Computed values

Within r2SCAN+rVV10's gap, shifted by Allen-Heine-Cardona theory (PBEsol) and a learned potential's expansion (of a structure that only it relaxed), NaGeB3 in R-3m is found to have a calculated forbidden energy gap at a temperature of 300 K of 2.53 eV.